{"formula": "MgKRbH₄", "sg": "No. 107", "case": "neutral potassium-site vacancy, 63-atom cell, μi = μi(pure element)", "xc": "PBEsol+D3(BJ)", "remark": "doubtful: it includes the strain energy of another functional's geometry", "formation enthalpy [eV]": 3.53}
{"formula": "Ni₁₂Ca₂P₇", "sg": "No. 174", "case": "magnesium dopant on a calcium site (15-fold site), 1 of 4 replaced", "xc": "DFT (r2SCAN)", "substitution energy E_sub [eV]": 1.41}
{"formula": "CrTa₂S₅Se", "sg": "No. 8", "case": "phosphorus dopant on a selenium site, 1 of 4 replaced", "xc": "PBEsol+DMFT", "maximum dynamically screened moment of a d shell in the paramagnetic state [μB]": 2.199, "largest instantaneous d-electron local moment [μB]": 2.733}
{"formula": "Ti₂CaO₄", "sg": "No. 63", "case": "scandium dopant on a calcium site, 1 of 6 replaced", "xc": "HSE12s", "DOS near EF (about ±0.4 eV) [states/eV per atom]": 0.111}
{"formula": "CrHf₂N₃", "sg": "No. 71", "case": "neutral hydrogen interstitial, 30-atom cell, μi = μi(pure element)", "xc": "hybrid DFT (HSE06)", "remark": "doubtful: it includes the strain energy of another functional's geometry", "formation enthalpy [eV]": 1.71}
{"formula": "Co₂Sc", "sg": "No. 194", "xc": "DFT (PBEsol)", "DOS near EF (about ±0.4 eV) [states/eV per atom]": 1.239, "electron spin polarization in an energy window around EF [%]": -20.59, "largest on-site spin moment [μB]": 0.618}
{"formula": "RuNiSi", "sg": "Pnma", "xc": "hybrid DFT (HSE06)", "average volume per atom [Å3/atom]": 11.7}
{"formula": "Ga₂V₃TaC₂", "sg": "No. 156", "case": "iron dopant on a vanadium site (site 1 of 3), x_Fe = 16.7%", "xc": "DFT (PBEsol)", "DOS near EF (about ±0.4 eV) [states/eV per atom]": 0.561, "electron spin polarization in an energy window around EF [%]": -9.37, "largest on-site spin moment [μB]": 1.240}
{"formula": "MoNbS₂Se₂", "case": "phosphorus dopant on a sulfur site (next to 1 Mo and 2 Nb) in a sheet, 1 of 12 replaced", "xc": "DFT (r2SCAN)", "remark": "doubtful", "work function Φ [eV]": 5.66}
{"formula": "ScRhTe", "sg": "F-43m", "case": "Pt substituting for Rh, 1 in 8", "xc": "r2SCAN+rVV10", "theoretical largest Eg near the Fermi energy [eV]": 0.466, "theoretical ε(lowest unoccupied) − ε(highest occupied) [eV]": 0.000}
{"formula": "Mg₅Ca₂As₃N₂", "sg": "No. 139", "case": "neutral calcium-site vacancy, 24-atom cell, μi = μi(pure element)", "xc": "hybrid DFT (HSE06)", "remark": "doubtful: it includes the strain energy of another functional's geometry", "formation enthalpy [eV]": 5.41}
{"formula": "TiBr₂I", "sg": "No. 38", "xc": "HSE12s", "theoretical largest Eg near the Fermi energy [eV]": 1.751, "theoretical ε(lowest unoccupied) − ε(highest occupied) [eV]": 1.751}
{"formula": "Ta₂PtSe₆", "sg": "No. 12", "case": "2D sheet, number of layers: 2", "xc": "rVV10", "theoretical bandgap [eV]": 0.00}
{"formula": "Mo₆Ta₂Ti", "sg": "No. 162", "case": "manganese dopant on a molybdenum site, 1 of 18 replaced", "xc": "DFT (r2SCAN)", "DOS near EF (about ±0.4 eV) [states/eV per atom]": 0.648}
{"formula": "Nb5CrMn4", "sg": "P4/mmm", "case": "(110) surface, 6.4 Å film", "xc": "DFT (PBEsol)", "DOS near EF (about ±0.2 eV) [states/eV per atom]": 1.024, "electron spin polarization in an energy window around EF [%]": -37.51, "largest on-site spin moment [μB]": 1.737}
{"formula": "CuNiSrSi", "sg": "No. 187", "case": "gold dopant on a copper site, 1 of 8 replaced", "xc": "DFT (PBEsol)", "substitution energy E_sub [eV]": -0.20}